Calculated properties

r2SCAN gives a Pd₅Al₂(001) slab in C2/c (7.1 Å thin film) a density of states within about 0.2 eV of the Fermi level of 0.355 states/eV per atom.
r2SCAN predicts that a V₄Ni₂P₃(010) slab in Amm2 (5.2 Å thin film) (remark: doubtful) has a density of states within about 0.2 eV of the Fermi level of 0.606 states/eV per atom, a spin polarisation near the Fermi level of 30.83 % and a largest spin moment on one atom of 1.897 μB.
HSE06 gives a PdAg₄Zn₅(101) slab in P4/mmm (9.1 Å thin film) a density of states within about 0.2 eV of the Fermi level of 0.242 states/eV per atom.
PBEsol gives the (010) surface of Mg2HfZr3N6 in C2/m (14.3 Å film) a density of states within about 0.2 eV of the Fermi level of 0.306 states/eV per atom.